Relaxed structures from a DFT study of MoOF4 adsorbed on Mo(110) precovered with 14.3 Al per nm²

They can include metastable forms and reference structures, such as a clean host or a free molecule. Learned potentials proposed many of the starting structures, and made any amorphous part.

A slab (Al16F4Mo65O, net moment 1.4 μB), relaxed in rev-vdW-DF2 with the first 32 atoms held:
86
Lattice="10.9074 0 0 -3.6358 10.2836 0 0 0 25" pbc="T T F"
Mo 0 0 6
Mo 2.727 0 6
Mo 5.454 0 6
Mo 8.181 0 6
Mo -0.909 2.571 6
Mo 1.818 2.571 6
Mo 4.545 2.571 6
Mo 7.272 2.571 6
Mo -1.818 5.142 6
Mo 0.909 5.142 6
Mo 3.636 5.142 6
Mo 6.363 5.142 6
Mo -2.727 7.713 6
Mo 0 7.713 6
Mo 2.727 7.713 6
Mo 5.454 7.713 6
Mo 0.909 1.285 8.226
Mo 3.636 1.285 8.226
Mo 6.363 1.285 8.226
Mo 9.089 1.285 8.226
Mo 0 3.856 8.226
Mo 2.727 3.856 8.226
Mo 5.454 3.856 8.226
Mo 8.181 3.856 8.226
Mo -0.909 6.427 8.226
Mo 1.818 6.427 8.226
Mo 4.545 6.427 8.226
Mo 7.272 6.427 8.226
Mo -1.818 8.998 8.226
Mo 0.909 8.998 8.226
Mo 3.636 8.998 8.226
Mo 6.363 8.998 8.226
Mo 4.542 2.571 10.44
Mo 7.273 2.575 10.431
Mo 0.894 5.14 10.448
Mo 9.082 5.139 10.441
Mo 3.61 5.157 10.426
Mo 6.348 5.155 10.426
Mo 5.434 7.733 10.449
Mo 5.455 0.005 10.479
Mo 8.182 0 10.455
Mo -0.894 2.563 10.453
Mo 1.826 2.55 10.472
Mo -0.01 7.717 10.477
Mo 2.705 7.73 10.458
Mo 8.177 7.715 10.45
Mo -3.615 10.277 10.477
Mo -0.897 10.279 10.487
Mo 9.121 1.301 12.637
Mo 6.392 1.354 12.632
Mo 2.723 3.878 12.608
Mo 5.451 3.91 12.609
Mo 8.184 3.854 12.642
Mo -0.96 6.384 12.645
Mo 4.485 6.44 12.61
Mo 7.224 6.427 12.629
Mo 0.956 1.263 12.728
Mo 3.684 1.319 12.736
Mo 0.005 3.82 12.677
Mo 1.778 6.433 12.679
Mo 0.943 9.019 12.735
Mo 3.654 9.017 12.738
Mo 6.379 8.99 12.656
Mo -1.796 8.955 12.775
Al 4.001 4.935 14.824
Al 0.164 7.41 14.765
Al 5.643 7.383 14.764
Al -0.614 10.126 14.84
Al 2.296 10.236 14.788
Al 7.77 2.316 14.89
Al 2.337 2.501 14.873
Al 5.075 2.521 14.878
Al 1.286 4.908 14.869
Al 6.769 4.856 14.875
Al -2.484 7.097 14.907
Al 2.932 7.454 14.87
Al 5.045 10.054 14.862
Al -0.415 2.1 14.957
Al -1.404 4.671 14.954
Al -3.292 9.744 14.966
F -2.902 8.312 16.22
O -0.497 9.925 16.645
F 2.154 10.152 16.573
F 2.688 7.661 16.652
Mo 0.728 8.596 16.941
F 0.1 7.216 18.033

A slab (Al16F4Mo65O, net moment 1.8 μB), relaxed in rev-vdW-DF2 with the first 32 atoms held:
86
Lattice="10.9074 0 0 -3.6358 10.2836 0 0 0 25" pbc="T T F"
Mo 0 0 6
Mo 2.727 0 6
Mo 5.454 0 6
Mo 8.181 0 6
Mo -0.909 2.571 6
Mo 1.818 2.571 6
Mo 4.545 2.571 6
Mo 7.272 2.571 6
Mo -1.818 5.142 6
Mo 0.909 5.142 6
Mo 3.636 5.142 6
Mo 6.363 5.142 6
Mo -2.727 7.713 6
Mo 0 7.713 6
Mo 2.727 7.713 6
Mo 5.454 7.713 6
Mo 0.909 1.285 8.226
Mo 3.636 1.285 8.226
Mo 6.363 1.285 8.226
Mo 9.089 1.285 8.226
Mo 0 3.856 8.226
Mo 2.727 3.856 8.226
Mo 5.454 3.856 8.226
Mo 8.181 3.856 8.226
Mo -0.909 6.427 8.226
Mo 1.818 6.427 8.226
Mo 4.545 6.427 8.226
Mo 7.272 6.427 8.226
Mo -1.818 8.998 8.226
Mo 0.909 8.998 8.226
Mo 3.636 8.998 8.226
Mo 6.363 8.998 8.226
Mo 8.184 0.013 10.438
Mo 7.252 2.576 10.44
Mo 9.996 2.571 10.437
Mo 9.083 5.148 10.438
Mo 6.338 5.152 10.433
Mo 5.442 7.726 10.442
Mo -3.622 10.282 10.446
Mo 1.815 2.57 10.457
Mo 4.528 2.577 10.458
Mo 0.902 5.134 10.461
Mo 3.625 5.141 10.456
Mo -2.715 7.711 10.457
Mo -0.001 7.715 10.475
Mo 2.72 7.723 10.475
Mo -0.892 10.265 10.477
Mo 1.816 10.282 10.467
Mo 3.644 1.302 12.64
Mo 9.111 1.321 12.634
Mo -0.035 3.84 12.638
Mo 8.133 3.852 12.621
Mo 7.251 6.431 12.602
Mo 6.394 9.014 12.639
Mo 0.931 1.272 12.67
Mo 6.353 1.32 12.661
Mo 2.711 3.859 12.732
Mo 5.419 3.878 12.655
Mo -0.914 6.389 12.716
Mo 1.804 6.389 12.658
Mo 4.54 6.435 12.681
Mo -1.787 8.966 12.696
Mo 3.678 9.083 12.658
Mo 0.964 8.977 12.826
Al 3.062 7.603 14.639
Al 6.685 4.907 14.84
Al 5.786 7.489 14.841
Al -0.473 10.07 14.834
Al -0.459 2.24 14.917
Al 7.698 2.311 14.882
Al 4.946 2.387 14.859
Al 1.159 4.638 14.864
Al -1.58 4.709 14.862
Al 3.977 4.973 14.915
Al -2.482 7.289 14.852
Al -3.156 9.936 14.909
Al 5.069 10.081 14.854
Al 2.238 2.227 14.959
Al 0.242 7.277 14.962
Al 2.328 10.151 15.032
O 0.982 5.918 16.127
F 3.507 5.413 16.592
F 0.269 8.158 16.624
F 2.384 9.512 16.744
Mo 2.176 7.271 16.988
F 3.548 7.5 18.235

A slab (Al16F4Mo65O), relaxed in rev-vdW-DF2 with the first 32 atoms held:
86
Lattice="10.9074 0 0 -3.6358 10.2836 0 0 0 25" pbc="T T F"
Mo 0 0 6
Mo 2.727 0 6
Mo 5.454 0 6
Mo 8.181 0 6
Mo -0.909 2.571 6
Mo 1.818 2.571 6
Mo 4.545 2.571 6
Mo 7.272 2.571 6
Mo -1.818 5.142 6
Mo 0.909 5.142 6
Mo 3.636 5.142 6
Mo 6.363 5.142 6
Mo -2.727 7.713 6
Mo 0 7.713 6
Mo 2.727 7.713 6
Mo 5.454 7.713 6
Mo 0.909 1.285 8.226
Mo 3.636 1.285 8.226
Mo 6.363 1.285 8.226
Mo 9.089 1.285 8.226
Mo 0 3.856 8.226
Mo 2.727 3.856 8.226
Mo 5.454 3.856 8.226
Mo 8.181 3.856 8.226
Mo -0.909 6.427 8.226
Mo 1.818 6.427 8.226
Mo 4.545 6.427 8.226
Mo 7.272 6.427 8.226
Mo -1.818 8.998 8.226
Mo 0.909 8.998 8.226
Mo 3.636 8.998 8.226
Mo 6.363 8.998 8.226
Mo 10.886 0.014 10.447
Mo 0.915 5.136 10.434
Mo 6.357 5.132 10.445
Mo 9.085 5.141 10.422
Mo -0.004 7.723 10.433
Mo 5.441 7.723 10.44
Mo 8.162 7.73 10.42
Mo 2.734 0.007 10.457
Mo 5.451 0.006 10.491
Mo 8.168 -0.001 10.475
Mo 1.835 2.567 10.462
Mo 4.55 2.566 10.492
Mo 7.273 2.562 10.497
Mo 9.993 2.572 10.455
Mo 3.642 5.126 10.462
Mo 2.722 7.725 10.459
Mo 0.907 1.295 12.634
Mo 0.024 3.883 12.634
Mo -0.927 6.431 12.604
Mo 1.796 6.409 12.626
Mo 4.542 6.421 12.62
Mo 7.275 6.452 12.579
Mo -1.859 9.003 12.614
Mo 6.319 9.02 12.649
Mo 3.651 1.269 12.745
Mo 6.376 1.264 12.708
Mo 2.758 3.84 12.703
Mo 8.201 3.89 12.676
Mo 0.886 8.984 12.703
Mo 3.611 8.989 12.681
Mo 9.09 1.293 12.765
Mo 5.496 3.856 12.753
Al 3.015 7.158 14.82
Al -2.382 7.465 14.816
Al 5.835 7.498 14.766
Al -3.406 10.048 14.823
Al 2.178 2.159 14.896
Al 4.973 2.295 14.93
Al -0.418 2.385 14.873
Al 7.734 2.573 14.907
Al 1.443 4.784 14.943
Al -1.293 4.946 14.877
Al 4.214 4.934 14.928
Al 6.907 5.119 14.864
Al 0.313 7.309 14.854
Al -0.74 9.852 14.881
Al 1.966 9.884 14.997
Al 4.752 10.246 15.084
O 3.521 8.847 15.192
Mo 6.576 1.298 16.737
F 4.824 2.452 16.79
F 8.33 0.135 16.92
F 7.83 2.908 16.876
F 1.737 9.885 16.872

A slab (Al16F4Mo65O, net moment 1.3 μB), relaxed in rev-vdW-DF2 with the first 32 atoms held:
86
Lattice="10.9074 0 0 -3.6358 10.2836 0 0 0 25" pbc="T T F"
Mo 0 0 6
Mo 2.727 0 6
Mo 5.454 0 6
Mo 8.181 0 6
Mo -0.909 2.571 6
Mo 1.818 2.571 6
Mo 4.545 2.571 6
Mo 7.272 2.571 6
Mo -1.818 5.142 6
Mo 0.909 5.142 6
Mo 3.636 5.142 6
Mo 6.363 5.142 6
Mo -2.727 7.713 6
Mo 0 7.713 6
Mo 2.727 7.713 6
Mo 5.454 7.713 6
Mo 0.909 1.285 8.226
Mo 3.636 1.285 8.226
Mo 6.363 1.285 8.226
Mo 9.089 1.285 8.226
Mo 0 3.856 8.226
Mo 2.727 3.856 8.226
Mo 5.454 3.856 8.226
Mo 8.181 3.856 8.226
Mo -0.909 6.427 8.226
Mo 1.818 6.427 8.226
Mo 4.545 6.427 8.226
Mo 7.272 6.427 8.226
Mo -1.818 8.998 8.226
Mo 0.909 8.998 8.226
Mo 3.636 8.998 8.226
Mo 6.363 8.998 8.226
Mo 0.006 0.001 10.443
Mo 5.442 0.004 10.442
Mo 8.177 0.004 10.429
Mo 1.806 2.576 10.45
Mo 4.526 2.594 10.444
Mo 7.251 2.574 10.436
Mo 9.996 2.571 10.442
Mo 6.347 5.151 10.444
Mo 5.451 7.715 10.442
Mo -0.911 10.273 10.447
Mo -1.81 5.145 10.457
Mo 0.904 5.143 10.49
Mo 3.623 5.154 10.477
Mo -2.704 7.702 10.463
Mo 0.005 7.702 10.484
Mo 2.725 7.71 10.48
Mo 3.618 1.316 12.588
Mo 6.34 1.298 12.632
Mo 9.08 1.29 12.638
Mo 8.136 3.846 12.617
Mo 7.276 6.434 12.62
Mo 3.644 9.045 12.644
Mo 6.375 9.004 12.621
Mo 0.909 1.248 12.656
Mo -0.035 3.814 12.666
Mo 2.706 3.881 12.727
Mo 5.427 3.858 12.678
Mo 4.57 6.442 12.7
Mo -1.803 8.959 12.683
Mo 0.918 9.024 12.697
Mo -0.871 6.392 12.796
Mo 1.836 6.452 12.763
Al 2.153 2.328 14.837
Al 4.87 2.275 14.836
Al 7.619 2.288 14.85
Al 1.076 4.867 14.793
Al 6.683 4.905 14.818
Al 3.325 7.614 14.834
Al -0.53 10.196 14.778
Al -0.541 2.139 14.926
Al -1.612 4.612 14.9
Al 3.937 4.937 14.907
Al -2.34 7.24 14.913
Al 5.97 7.507 14.89
Al -3.215 9.849 14.909
Al 4.993 10.03 14.851
Al 2.258 10.054 14.943
Al 0.496 7.719 14.998
O 2.085 8.487 15.988
F 1.139 4.822 16.626
F 3.745 5.045 16.709
F 0.188 7.177 16.742
Mo 2.228 6.586 16.898
F 3.555 7.388 17.967

A slab (Al16F4Mo65O), relaxed in rev-vdW-DF2 with the first 32 atoms held:
86
Lattice="10.9074 0 0 -3.6358 10.2836 0 0 0 25" pbc="T T F"
Mo 0 0 6
Mo 2.727 0 6
Mo 5.454 0 6
Mo 8.181 0 6
Mo -0.909 2.571 6
Mo 1.818 2.571 6
Mo 4.545 2.571 6
Mo 7.272 2.571 6
Mo -1.818 5.142 6
Mo 0.909 5.142 6
Mo 3.636 5.142 6
Mo 6.363 5.142 6
Mo -2.727 7.713 6
Mo 0 7.713 6
Mo 2.727 7.713 6
Mo 5.454 7.713 6
Mo 0.909 1.285 8.226
Mo 3.636 1.285 8.226
Mo 6.363 1.285 8.226
Mo 9.089 1.285 8.226
Mo 0 3.856 8.226
Mo 2.727 3.856 8.226
Mo 5.454 3.856 8.226
Mo 8.181 3.856 8.226
Mo -0.909 6.427 8.226
Mo 1.818 6.427 8.226
Mo 4.545 6.427 8.226
Mo 7.272 6.427 8.226
Mo -1.818 8.998 8.226
Mo 0.909 8.998 8.226
Mo 3.636 8.998 8.226
Mo 6.363 8.998 8.226
Mo 0.008 0.003 10.449
Mo 8.156 0.013 10.436
Mo 7.26 2.575 10.441
Mo 6.366 5.152 10.438
Mo -2.722 7.711 10.449
Mo 2.706 7.729 10.439
Mo 5.44 7.723 10.422
Mo 5.438 0.013 10.46
Mo -0.894 2.567 10.454
Mo 1.823 2.569 10.482
Mo 4.543 2.581 10.477
Mo -1.808 5.135 10.45
Mo 0.915 5.128 10.478
Mo 3.627 5.144 10.456
Mo -0.006 7.708 10.462
Mo -0.913 10.282 10.472
Mo 9.07 1.285 12.601
Mo 8.195 3.862 12.623
Mo 1.817 6.449 12.628
Mo 7.259 6.435 12.626
Mo 4.534 6.48 12.611
Mo 3.602 9.023 12.636
Mo 6.32 9 12.606
Mo 0.912 1.231 12.72
Mo 3.645 1.32 12.699
Mo 6.357 1.283 12.73
Mo 0.032 3.8 12.703
Mo 5.486 3.923 12.657
Mo -0.896 6.373 12.724
Mo -1.837 8.942 12.696
Mo 0.884 9.004 12.699
Mo 2.76 3.868 12.776
Al -0.719 10.092 14.749
Al 7.678 2.356 14.847
Al 4.943 2.519 14.753
Al 1.356 5.033 14.85
Al 5.871 7.468 14.833
Al 4.839 10.035 14.799
Al -0.646 2.039 14.884
Al 2.032 2.348 14.913
Al -1.369 4.647 14.922
Al 6.866 4.939 14.907
Al 4.146 5.104 14.886
Al 0.423 7.513 14.86
Al 3.115 7.535 14.856
Al -3.371 9.779 14.906
Al -2.304 7.265 14.959
Al 2.013 10.049 14.955
F -0.83 7.559 16.206
O 4.726 2.479 16.542
F 2.004 2.373 16.746
Mo 3.667 1.021 16.818
F 1.867 10.163 16.772
F -0.656 10.276 18.214
